[rev-vdW-DF2] (0001) face of beta-Si₃N₄ carrying 6.0 NH₂ sites and 6.0 NH sites per nm², band of the Si-N stretch of NH2 bonded to Si (mixed with the motion of the slab's own bonds; rock of NH2 bonded to Si; one mode per cell) at the reacting site after the step N-MoF5* + N2H4 → N-MoF4(NHNH2)* + HF (earlier: MoF6 binds at N-H and loses F as HF; one surface proton had also moved), 1.5 nm² surface cell (remark: not checked against measurements; the product may have lower forms): infrared intensity (per cell, field normal to the surface) = 3.6 km/mol
[RPBE//rev-vdW-DF2] surface step CCHO* + O* → CCO* + OH* on the (111) face of molybdenum: activation barrier from the separately adsorbed reactants = 1.23 eV
[harmonic transition-state theory on rev-vdW-DF2] loss of one Br atom from adsorbed Ti(NH₃)Br₂ to the N/Ti-terminated TiN(100) surface, leaving Ti(NH₃)Br* and Br* (remark: this method missed its lab check on barriers): log10 of the forward rate constant in s⁻¹ (200 °C) = 2.8, log10 of the forward rate constant in s⁻¹ (300 °C) = 4.8, log10 of the forward rate constant in s⁻¹ (400 °C) = 6.2
[LAK on r2SCAN geometries] underdense amorphous InGaZnO₄ of density 5.53 g/cm³, In atom (bonded to 5 O; 3.74 Å from the defect) at an O vacancy holding one H (charge +1; as H on metal; the missing O was bonded to 3 Ga and 1 Zn; nearest metals Ga at 2.1 Å, Zn at 2.2 Å, Ga at 2.4 Å, Ga at 2.5 Å and Ga at 3.1 Å) (remark: such values missed their lab check, which had only other elements; a learned potential made the glass; the structure isn't a minimum in HSE06): quadrupole coupling C_Q of ¹¹⁵In = 238 MHz
[optB88-vdW//rev-vdW-DF2] reaction Ti(N(CH3)2)3* → Ti(N(CH3)2)2* + N(CH3)2* on Si-terminated C49-TiSi2(021) (axes a < c < b) (remark: this method puts whole depositions too far uphill): reaction energy (each species adsorbed separately) = -0.58 eV
[r2SCAN+rVV10//rev-vdW-DF2] RuF on SiF/Ru(0001) at a precoverage of 7.9 SiF/nm², supercell area of 1.02 nm² (remark: the same calculation in rev-vdW-DF2 missed its lab check on clean surfaces; the layer rearranges into a lower form than its reference; the search may have missed a lower arrangement of the layer): formation energy (against Ru(s), HF(g) and H2(g)) = 0.61 eV, change in adsorption energy from the clean surface (positive if weaker) = 0.43 eV
[r²SCAN] amorphous In-Ga-Zn oxide (In:Ga:Zn = 2:1:1), O atom (bonded to 1 In, 1 Ga and 1 Zn; 2.69 Å from the defect) at interstitial H (charge -1; as H on metal; nearest metals Zn at 1.7 Å, In at 2.0 Å, Ga at 2.7 Å, In at 3.2 Å and In at 3.3 Å) (remark: such values missed their lab check; a learned potential made the glass; usually not the lowest form at this charge): quadrupole coupling C_Q of ¹⁷O = 5.88 MHz, field-gradient asymmetry η = 0.66
[GGA-PBEsol] titanium (Ti) (space group P6₃/mmc, No. 194), tensile axis ∥ [2-1-10], all other σij = 0 (remark: in r2SCAN the structure is unstable, or nearly so, even before it's strained; sensitive to the electronic smearing): true tensile stress (at 7.5% tensile strain) = 3.48 GPa, true tensile stress (at 10% tensile strain) = 3.39 GPa, true tensile stress (at 12.5% tensile strain) = 3.19 GPa
[optB88-vdW//r2SCAN+rVV10] amorphous Ta2O5 with 4.7 OH per nm², reaction O-H* + HfCl4 → O-HfCl3* + HCl at a full inhibitor layer of (dimethylamino)trimethylsilane (bound by SiMe3(NMe2) + H* → SiC3H9* + C2H7N; 3.9 per nm²), 1.27 nm² cell (remark: not checked against measurements; one patch of a glass that a learned potential made; the slab has a lower form): reaction energy (from the separated reactants to the separated products) = 1.51 eV
[LDA] barium-doped Hf₀.₅Zr₀.₅O₂, monoclinic P21/c polymorph, 3.12% cation-site substitution, 1.56% of O sites vacant as compensation, coherent with the (001) plane of the polar phase at 0% biaxial strain, in its own most stable orientation, one SQS supercell (Zr₁₆Hf₁₅BaO₆₃) (remark: not checked against measurements): mean static permittivity (at fixed strain) = 18.7, static permittivity normal to the film (at fixed strain, with its long axis along the film's normal and its twofold axis in the film's plane) = 15.8, mean optical permittivity = 5.16, lowest principal static permittivity (at fixed strain) = 15.4, middle principal static permittivity (at fixed strain) = 20.1, highest principal static permittivity (at fixed strain) = 20.6
[GGA-PBEsol] 180° domain boundary on (10-10) in wurtzite GaN, IDB* zigzag inversion domain boundary, -4% biaxial strain perpendicular to the c axis (remark: not checked against measurements): wall energy = 396 mJ/m², barrier for the whole wall to move one step = 764.1 mJ/m², change in polarization across the wall = 303.2 μC/cm²
[PBEsol (partly with r2SCAN force constants) + T-matrix and Boltzmann transport] zinc-blende BP (space group F-43m), Sb on B's site, charge +1, 1 unpaired electron, no free-carrier scattering (remark: the same calculation in r2SCAN missed its lab check on dopants that give free carriers; leaves out scattering by the defect's spin or reorientation; from a small supercell, whose images affect the defect strongly): lattice thermal conductivity at 300 K (1e17 defects/cm³) = 489 W/(m K), lattice thermal conductivity at 300 K (1e18 defects/cm³) = 459 W/(m K), lattice thermal conductivity at 300 K (1e19 defects/cm³) = 340 W/(m K), lattice thermal conductivity at 300 K (1e20 defects/cm³) = 134 W/(m K)
[harmonic transition-state theory on r2SCAN+rVV10//rev-vdW-DF2] the reaction CHOH* → CH* + OH* on Si-terminated MnP-type RhSi(011) (axes b < a < c) (remark: the same calculation in rev-vdW-DF2 missed its lab check on barriers): log10 of the forward rate constant in s⁻¹ (200 °C) = 7.9, log10 of the forward rate constant in s⁻¹ (300 °C) = 8.7, log10 of the forward rate constant in s⁻¹ (400 °C) = 9.3, log10 of the backward rate constant in s⁻¹ (300 °C, per site at unit coverages) = -0.5
[optB88-vdW//rev-vdW-DF2] N adlayer on the Ni(111) surface, supercell area of 0.85 nm² (remark: not checked against measurements; the surface itself rearranges): mean formation energy per adsorbate (9.4 per nm², against N2(g)) = -0.05 eV
[GGA-PBEsol] fcc iridium, Pd–vacancy pair moving on the Ir sublattice, path: the lowest for long-range travel: migration barrier = 2.78 eV
[HSE06 at r2SCAN's lattice] m-hafnium oxide, Si-Al pair (Si_Hf–Al_Hf), charge -1, C1 symmetry, local vibrational mode: the 2nd highest of 3 (remark: its lab check passed, but had no case like this): harmonic wavenumber = 890 cm-1
[transition-state theory on HSE06-D3(BJ)//r2SCAN+rVV10 with a ωB97M-V cluster correction] Ge(100)-(2×1), with one F on each dimer atom, etch step (*Ge)2GeF2 + HF(g) → (*Ge)GeF3 + *GeH (HF breaking the Ge-Ge back bond; once the site has reacted with 1 F2), 1.28 nm² cell (remark: r2SCAN+rVV10 missed its lab check on barriers): log10 of the rate of crossing the barrier in s⁻¹ (from the gas at 1 Torr, per free site, 25 °C) = -19.8, log10 of the rate of crossing the barrier in s⁻¹ (from the gas at 1 Torr, per free site, 250 °C) = -9.8, log10 of the rate of crossing the barrier in s⁻¹ (from the gas at 1 Torr, per free site, 600 °C) = -4.4, log10 of the rate constant of crossing the barrier in s⁻¹ (from the adsorbed state, 25 °C) = -17.5, log10 of the rate constant of crossing the barrier in s⁻¹ (from the adsorbed state, 250 °C) = -4.3, log10 of the rate constant of crossing the barrier in s⁻¹ (from the adsorbed state, 600 °C) = 2.7
[optB86b-vdW on r2SCAN geometries] RuTi (space group Pm-3m, No. 221), Ru vacancy diffusion, diffusion of the material's own atoms (remark: not checked against measurements; an upper bound; activation energies built on it missed their lab check): migration barrier (in all three dimensions) = 4.10 eV
[ωB97M-V//ωB97X-D3(BJ)] gaseous TeMe(SiH3), name: methyl(silyl)tellurium: Te 5p share of the orbital emptied by vertical ionization = 92 %, H 1s share of the orbital emptied by vertical ionization = 7 %, root-mean-square radius of the orbital emptied by vertical ionization = 1.7 Å
[PBEsol + Boltzmann transport with a constant relaxation time] Zr₆CuBi₂ (space group P-62m, No. 189), DFT-r2SCAN optimised crystal structure (remark: the same calculation in r2SCAN missed its lab check on Hall coefficients for a constant mean free path; so anisotropic that a polycrystal's value can lie far from the mean): ordinary weak-field Hall coefficient at 295 K (negative if electron-like) (field along a) = 0.791 ×10⁻¹⁰ m³/C, ordinary weak-field Hall coefficient at 295 K (negative if electron-like) (field along c) = 24.9 ×10⁻¹⁰ m³/C, ordinary weak-field Hall coefficient at 295 K (negative if electron-like) (averaged over directions) = 8.83 ×10⁻¹⁰ m³/C
[GGA-PBEsol] rock-salt MgO with 1 Be for Mg in 16 formula units, (111) film at 0% biaxial strain, space group R3m, pseudocubic axes a ≤ b ≤ c, single domain at 0 K and fixed strain (remark: not checked against measurements; r2SCAN+rVV10 misses the rise in permittivity seen in real (Be,Mg)O films): permittivity between fields of ±1 MV/cm (normal to the film) = 10.3, polarization induced by 1 MV/cm (normal to the film, in the stiffer sense) = 0.82 μC/cm², energy density stored at 1 MV/cm (normal to the film, in the stiffer sense) = 0.41 J/cm³
[r2SCAN with HSE06 band edges + a hydrogenic model with r2SCAN's band mass] wurtzite indium nitride, interstitial F atom, μ_F = -3.76 eV referenced to elemental F (remark: an unsure finite-size correction; a lower state may be missing; not checked against measurements): formation energy with Fermi level at valence band top (charge 0) = 3.18 eV
[r²SCAN] amorphous In-Ga oxide (In:Ga = 3:1), O atom (neighbours Ga at 1.81 Å (which has 4 O), In at 2.12 Å (5 O), In at 2.16 Å (5 O); 3.39 Å from the defect) at an O vacancy (charge 0; the missing O was bonded to 4 In; nearest metals In at 1.9 Å, In at 2.1 Å, In at 2.3 Å, In at 3.0 Å and Ga at 3.2 Å) (remark: such values missed their lab check; a learned potential made the glass; it may ionize in a larger cell): quadrupole coupling C_Q of ¹⁷O = 5.26 MHz, field-gradient asymmetry η = 0.23
[r2SCAN with a full core hole] amorphous 3:1:2 indium-gallium-zinc oxide, O atom (neighbours Zn at 1.90 Å (which has 4 O), Zn at 2.03 Å (5 O), In at 2.19 Å (5 O), In at 2.29 Å (5 O)), undefected host, quenched structure no. 1, broadening width 1 eV, energies corrected to reproduce the experimental peak in ZnO (remark: not checked against measurements; a learned potential made the glass): peak cross-section of the O K-edge absorption (1st of 3 peaks) = 1.08 Mb, peak cross-section of the O K-edge absorption (2nd of 3 peaks) = 0.64 Mb, peak cross-section of the O K-edge absorption (3rd of 3 peaks) = 0.42 Mb
[HSE06 + Boltzmann transport with a constant mean free path] hexagonal dinickel phosphide, DFT-r2SCAN optimised crystal structure (remark: not checked against measurements): transverse orbital magnetoresistance Δρ/ρ (averaged over three axes, with field times mean free path at 100 T nm) = 1.4 %, transverse orbital magnetoresistance Δρ/ρ (averaged over three axes, with field times mean free path at 1000 T nm) = 37 %, longitudinal orbital magnetoresistance Δρ/ρ (averaged over three axes, with field times mean free path at 100 T nm) = 0.73 %, longitudinal orbital magnetoresistance Δρ/ρ (averaged over three axes, with field times mean free path at 1000 T nm) = 19 %
[rev-vdW-DF2] reaction W(N(CH3)2)* → W(CH3NCH2)* + H* on Si-terminated tetragonal WSi2(112) (remark: the barrier may be too low, as DFT didn't follow the whole path): C-H distance in the transition state (breaking bond) = 1.79 Å, magnitude of the transition state's imaginary frequency (rigid slab) = 529 cm-1, net Bader charge on the adsorbate in the transition state = 0.09 e, zero-point correction to the forward barrier = -0.16 eV
[GGA-PBEsol] theta-tantalum nitride, N vacancy defect (remark: a doubtful electronic state; not checked against measurements): change in formation energy at a hydrostatic volume change of -1.5% = -19 meV, change in formation energy at a hydrostatic volume change of +1.5% = 9 meV, change in formation energy at -2% biaxial strain in the (001) plane = -136 meV, change in formation energy at +2% biaxial strain in the (001) plane = 49 meV, change in formation energy at -1% strain under uniaxial stress along [100] = -24 meV, change in formation energy at +1% strain under uniaxial stress along [100] = 9 meV
[LAK on r2SCAN geometries] amorphous 3:1:1 indium-gallium-zinc oxide, O atom (bonded to 3 In and 1 Ga; 3.56 Å from the defect) at interstitial H (charge -1; as H on metal; nearest metals In at 1.8 Å, Ga at 1.8 Å, In at 3.1 Å, Ga at 3.1 Å and In at 3.4 Å) (remark: such values missed their lab check; a learned potential made the glass; usually not the lowest form at this charge): quadrupole coupling C_Q of ¹⁷O = 2.61 MHz
[GGA-PBEsol] monoclinic (P21/c) HfO2 with Lu on 3.12% of the cation sites and Ta on 3.12% of the cation sites, stress-free, one quasi-random Hf30LuTaO64 cell (remark: not checked against measurements): mean optical permittivity = 4.97
[scalar-relativistic PBE0] two-atom system of uncharged C and Fe in free space, lowest-energy electronic solution found, vs. two non-interacting atoms (remark: not checked against measurements): interaction energy (0.8 Å apart) = 49.52 eV, interaction energy (0.9 Å apart) = 25.71 eV, interaction energy (1 Å apart) = 12.51 eV, interaction energy (1.1 Å apart) = 4.983 eV, interaction energy (1.2 Å apart) = 0.667 eV, interaction energy (1.3 Å apart) = -1.690 eV
[HSE] wurtzite GaN with Lu on 33.3% of the cation sites, stress-free, one quasi-random Ga32Lu16N48 cell (remark: not checked against measurements): electromechanical coupling kt² = 10.5 %
[r2SCAN+rVV10] clean Si(111)-2×2 with adatoms, gain peak (mostly the symmetric B-H stretch of BH3 bonded to Si) in the infrared difference spectrum (after less before, reacting groups only, field normal to the surface, 20 cm-1 line width) of the step B2H6(g) → BH3* + BH3(g) (at an adatom and the nearest rest atom (bare Si and bare Si)), 1.5 nm² surface cell (remark: not checked against measurements; this method's intensities are noisy on Si and Ge, and weak ones by twofold or more; the product may have lower forms): infrared intensity gained (per cell, as that of one line of the same height) = 17 km/mol